Calculated properties

According to rev-vdW-DF2, UNi2P2 (No. 139) has a spin polarisation near the Fermi level of 37.85 % and a largest local magnetic moment (spin contribution) of 1.454 Bohr magnetons.

According to r²SCAN, NiTi (No. 157) (+2% uniaxial strain along [0001], other dimensions held) has a spin polarisation near the Fermi level of 21.97 % and a largest local magnetic moment (spin contribution) of 0.345 Bohr magnetons.

According to WC, InCoF6 (No. 148) has a spin polarisation near the Fermi level of -99.98 % and a largest local magnetic moment (spin contribution) of 3.111 Bohr magnetons.

At the r²SCAN level, Ti4Co8Sn3Si (No. 166) (on the lattice of Mn4Co8Sn3Si) (remark: doubtful: the average over energy may be far from the value at the Fermi level itself, and can even change the other way) shows a spin polarisation near the Fermi level of 94.80 %.

At the r²SCAN level, MnFe6Ge (No. 187) (+3.6% uniaxial strain along [11-20]) shows a spin polarisation near the Fermi level of -44.16 %, a largest local magnetic moment (spin contribution) of 3.308 Bohr magnetons, an E_strain of -73.25 meV atom⁻¹ and a uniaxial stress (tension positive) of -4.341 GPa.

According to r²SCAN, CdCeCu2 (No. 194) (remark: doubtful) has a spin polarisation near the Fermi level of 41.91 %.

According to PBEsol, TiCuAgF8 (No. 156) (at 4 GPa) has a spin polarisation near the Fermi level of -19.43 %.

At the r²SCAN level, NiCo2Cu2Al (Imm2) (on the lattice of IrCo2Cu2Al) shows a spin polarisation near the Fermi level of -50.09 % and a largest local magnetic moment (spin contribution) of 1.896 Bohr magnetons.